DFT results

We ran r2SCAN+U shifted to the HSE06 gap on Ba1 Nd2 Ni1 O5 in Immm, No. 71 and found that its n_∞ is 2.05, its high-frequency dielectric constant ε_∞ is 4.21, its index of refraction at 589 nm is 2.10, its long-wavelength refractive-index anisotropy is 0.043, its birefringence at a wavelength of 589 nm is 0.047 and its Abbe no. is 32.
When Ca1 O4 Sb2 in P42/mbc, No. 135 is calculated with r2SCAN shifted to the HSE06 gap, the n_∞ is 1.94, the high-frequency dielectric constant ε_∞ is 3.78, the index of refraction at 589 nm is 2.01, the long-wavelength refractive-index anisotropy is 0.079, the birefringence at a wavelength of 589 nm is 0.090 and the Abbe no. is 20.
When Au1 Ce1 Cs1 Te3 in Cmcm, No. 63 is calculated with r2SCAN+rVV10 shifted to the HSE06 gap, the n_∞ is 2.97, the high-frequency dielectric constant ε_∞ is 8.80, the index of refraction at 589 nm is 2.85, the long-wavelength refractive-index anisotropy is 0.541, the birefringence at a wavelength of 589 nm is 0.561 and the direct absorption edge (α = 1 μm⁻¹) is 1.45 eV.
We ran r2SCAN+rVV10 shifted to the HSE06 gap on ZnC2O4·4H2O in P3121, No. 152 and found that its n_∞ is 1.51, its high-frequency dielectric constant ε_∞ is 2.29, its index of refraction at 589 nm is 1.53, its long-wavelength refractive-index anisotropy is 0.007, its birefringence at a wavelength of 589 nm is 0.008 and its Abbe no. is 61.
We ran r2SCAN+rVV10 shifted to the HSE06 gap on BaCa2GeBr8 in P2/m and found that its n_∞ is 1.92, its high-frequency dielectric constant ε_∞ is 3.69, its index of refraction at 589 nm is 1.99, its long-wavelength refractive-index anisotropy is 0.019, its birefringence at a wavelength of 589 nm is 0.014 and its Abbe no. is 19.
When alpha-MoCl2 is calculated with r2SCAN+U+rVV10 shifted to the HSE06 gap, the n_∞ is 2.39, the high-frequency dielectric constant ε_∞ is 5.73, the index of refraction at 589 nm is 2.56, the long-wavelength refractive-index anisotropy is 0.058, the birefringence at a wavelength of 589 nm is 0.078 and the Abbe no. is 11.
When As1 Mg2 P3 Sn2 in C2, No. 5 is calculated with r2SCAN+rVV10 shifted to the HSE06 gap, the n_∞ is 2.91, the high-frequency dielectric constant ε_∞ is 8.44, the index of refraction at 589 nm is 3.42, the long-wavelength refractive-index anisotropy is 0.040, the birefringence at a wavelength of 589 nm is 0.059 and the direct absorption edge (α = 1 μm⁻¹) is 2.02 eV.
When Fr4 Se1 Te1 in P4/mmm, No. 123 is calculated with r2SCAN+rVV10 shifted to the HSE06 gap, the n_∞ is 1.98, the high-frequency dielectric constant ε_∞ is 3.92, the index of refraction at 589 nm is 2.13, the long-wavelength refractive-index anisotropy is 0.007, the birefringence at a wavelength of 589 nm is 0.009 and the direct absorption edge (α = 1 μm⁻¹) is 2.68 eV.
We ran r2SCAN shifted to the HSE06 gap on Bi1 Cr2 O8 Rb1 in Pnna, No. 52 and found that its n_∞ is 2.14, its high-frequency dielectric constant ε_∞ is 4.58, its index of refraction at 589 nm is 2.25, its long-wavelength refractive-index anisotropy is 0.140, its birefringence at a wavelength of 589 nm is 0.202 and its Abbe no. is 13.
When Ag1 F6 Sn1 Tl1 in P312, No. 149 is calculated with r2SCAN shifted to the HSE06 gap, the n_∞ is 1.54, the high-frequency dielectric constant ε_∞ is 2.37, the index of refraction at 589 nm is 1.56, the long-wavelength refractive-index anisotropy is 0.008, the birefringence at a wavelength of 589 nm is 0.008 and the Abbe no. is 45.
When As2 Ba2 O1 Zn2 in P63/mmc, No. 194 is calculated with r2SCAN shifted to the HSE06 gap, the n_∞ is 3.02, the high-frequency dielectric constant ε_∞ is 9.11, the index of refraction at 589 nm is 3.53, the long-wavelength refractive-index anisotropy is 0.602, the birefringence at a wavelength of 589 nm is 0.950 and the direct absorption edge (α = 1 μm⁻¹) is 1.24 eV.
We ran r2SCAN+rVV10 shifted to the HSE06 gap on Am1 Cs8 O6 in R-3, No. 148 and found that its n_∞ is 2.02, its high-frequency dielectric constant ε_∞ is 4.06, its index of refraction at 589 nm is 2.12, its long-wavelength refractive-index anisotropy is 0.048, its birefringence at a wavelength of 589 nm is 0.158 and its direct absorption edge (α = 1 μm⁻¹) is 1.79 eV.
We ran r2SCAN+U shifted to the HSE06 gap on F6 In2 Mn1 in P-1, No. 2 and found that its n_∞ is 1.74, its high-frequency dielectric constant ε_∞ is 3.02, its index of refraction at 589 nm is 1.78, its long-wavelength refractive-index anisotropy is 0.166, its birefringence at a wavelength of 589 nm is 0.214 and its Abbe no. is 21.
We ran r2SCAN+U shifted to the HSE06 gap on Mn3WO6 in R-3 and found that its n_∞ is 2.21, its high-frequency dielectric constant ε_∞ is 4.90, its index of refraction at 589 nm is 2.36, its long-wavelength refractive-index anisotropy is 0.013, its birefringence at a wavelength of 589 nm is 0.019 and its Abbe no. is 8.6.
We ran r2SCAN shifted to the HSE06 gap on F12 Hf1 Na6 in P-1, No. 2 and found that its n_∞ is 1.59, its high-frequency dielectric constant ε_∞ is 2.54, its index of refraction at 589 nm is 2.45, its long-wavelength refractive-index anisotropy is 0.534, its birefringence at a wavelength of 589 nm is 2.309 and its direct absorption edge (α = 1 μm⁻¹) is 2.11 eV.
When Ba3 Br1 H5 in Cmcm, No. 63 is calculated with r2SCAN shifted to the HSE06 gap, the n_∞ is 1.93, the high-frequency dielectric constant ε_∞ is 3.74, the index of refraction at 589 nm is 2.00, the long-wavelength refractive-index anisotropy is 0.002, the birefringence at a wavelength of 589 nm is 0.007 and the Abbe no. is 19.
We ran r2SCAN+U shifted to the HSE06 gap on Mn2AlO4 in Pnma and found that its n_∞ is 2.14, its high-frequency dielectric constant ε_∞ is 4.59, its index of refraction at 589 nm is 2.44, its long-wavelength refractive-index anisotropy is 0.250, its birefringence at a wavelength of 589 nm is 0.340 and its direct absorption edge (α = 1 μm⁻¹) is 1.87 eV.
As measured, Al2Si2O5(OH)4 (Cc) has a refractive index of 1.56 (dickite, at 589 nm, single listed value) and a size of the birefringence of 0.006 (nacrite). We ran r2SCAN+rVV10 shifted to the HSE06 gap on Al2Si2O5(OH)4 in Cc and found that its n_∞ is 1.55, its high-frequency dielectric constant ε_∞ is 2.41, its index of refraction at 589 nm is 1.56, its long-wavelength refractive-index anisotropy is 0.021, its birefringence at a wavelength of 589 nm is 0.022 and its Abbe no. is 90.
When C16H30N2O4 in C2 is calculated with r2SCAN+rVV10 shifted to the HSE06 gap, the n_∞ is 1.57, the high-frequency dielectric constant ε_∞ is 2.45, the index of refraction at 589 nm is 1.58, the long-wavelength refractive-index anisotropy is 0.062, the birefringence at a wavelength of 589 nm is 0.066 and the Abbe no. is 65.
When TlPbPSe4 in Pna21 is calculated with r2SCAN+rVV10 shifted to the HSE06 gap, the n_∞ is 2.91, the high-frequency dielectric constant ε_∞ is 8.49, the index of refraction at 589 nm is 3.35, the long-wavelength refractive-index anisotropy is 0.057, the birefringence at a wavelength of 589 nm is 0.088 and the direct absorption edge (α = 1 μm⁻¹) is 2.19 eV.
When Cs3VO2S2 in Imm2 is calculated with r2SCAN+rVV10 shifted to the HSE06 gap, the n_∞ is 1.90, the high-frequency dielectric constant ε_∞ is 3.60, the index of refraction at 589 nm is 1.98, the long-wavelength refractive-index anisotropy is 0.116, the birefringence at a wavelength of 589 nm is 0.183 and the Abbe no. is 14.
We ran r2SCAN shifted to the HSE06 gap on CuZnF4 in C2/c and found that its n_∞ is 1.53, its high-frequency dielectric constant ε_∞ is 2.33, its index of refraction at 589 nm is 1.54, its long-wavelength refractive-index anisotropy is 0.057, its birefringence at a wavelength of 589 nm is 0.062 and its Abbe no. is 69.
We ran r2SCAN+rVV10 shifted to the HSE06 gap on C2H7BF4N4O in P21/c and found that its n_∞ is 1.54, its high-frequency dielectric constant ε_∞ is 2.36, its index of refraction at 589 nm is 1.55, its long-wavelength refractive-index anisotropy is 0.165, its birefringence at a wavelength of 589 nm is 0.174 and its Abbe no. is 52.
When Na2FeGeS4 in I-4 is calculated with r2SCAN shifted to the HSE06 gap, the n_∞ is 2.09, the high-frequency dielectric constant ε_∞ is 4.39, the index of refraction at 589 nm is 2.22, the long-wavelength refractive-index anisotropy is 0.059, the birefringence at a wavelength of 589 nm is 0.063 and the Abbe no. is 7.7.
When Br1 F2 K3 in Immm, No. 71 is calculated with r2SCAN+rVV10 shifted to the HSE06 gap, the n_∞ is 1.50, the high-frequency dielectric constant ε_∞ is 2.25, the index of refraction at 589 nm is 1.51, the long-wavelength refractive-index anisotropy is 0.009, the birefringence at a wavelength of 589 nm is 0.010 and the Abbe no. is 51.
When Cu1 Sc5 Te8 in F-43m, No. 216 is calculated with r2SCAN+rVV10 shifted to the HSE06 gap, the n_∞ is 3.06, the high-frequency dielectric constant ε_∞ is 9.35, the index of refraction at 589 nm is 4.17, the direct absorption edge (α = 1 μm⁻¹) is 1.80 eV, the calculated onset–gap separation (E_onset − E_gap) is 0.60 eV and the direct absorption edge (α = 10 μm⁻¹) is 2.21 eV.
We ran r2SCAN+rVV10 shifted to the HSE06 gap on Cd1 Hg2 Mg1 S4 in I-42m, No. 121 and found that its n_∞ is 2.43, its high-frequency dielectric constant ε_∞ is 5.93, its index of refraction at 589 nm is 2.69, its long-wavelength refractive-index anisotropy is 0.015, its birefringence at a wavelength of 589 nm is 0.019 and its direct absorption edge (α = 1 μm⁻¹) is 1.76 eV.
We ran r2SCAN+U shifted to the HSE06 gap on α-Li3V2(PO4)3 and found that its n_∞ is 1.69, its high-frequency dielectric constant ε_∞ is 2.86, its index of refraction at 589 nm is 1.72, its long-wavelength refractive-index anisotropy is 0.037, its birefringence at a wavelength of 589 nm is 0.045 and its Abbe no. is 30.
We ran r2SCAN+rVV10 shifted to the HSE06 gap on Br2 C2 O4 Pb2 in C2/m, No. 12 and found that its n_∞ is 2.14, its high-frequency dielectric constant ε_∞ is 4.60, its index of refraction at 589 nm is 2.22, its long-wavelength refractive-index anisotropy is 0.112, its birefringence at a wavelength of 589 nm is 0.110 and its Abbe no. is 20.
We ran r2SCAN+U shifted to the HSE06 gap on As2 Co3 O8 in P21/c, No. 14 and found that its n_∞ is 1.91, its high-frequency dielectric constant ε_∞ is 3.65, its index of refraction at 589 nm is 1.95, its long-wavelength refractive-index anisotropy is 0.056, its birefringence at a wavelength of 589 nm is 0.058 and its Abbe no. is 34.
We ran r2SCAN+U shifted to the HSE06 gap on Ba1 F8 Na2 U1 in P1, No. 1 and found that its n_∞ is 1.48, its high-frequency dielectric constant ε_∞ is 2.19, its index of refraction at 589 nm is 1.49, its long-wavelength refractive-index anisotropy is 0.026, its birefringence at a wavelength of 589 nm is 0.028 and its Abbe no. is 75.
We ran r2SCAN shifted to the HSE06 gap on Cd1 F5 Rb1 Tl2 in Immm, No. 71 and found that its n_∞ is 1.74, its high-frequency dielectric constant ε_∞ is 3.04, its index of refraction at 589 nm is 1.78, its long-wavelength refractive-index anisotropy is 0.002, its birefringence at a wavelength of 589 nm is 0.006 and its Abbe no. is 26.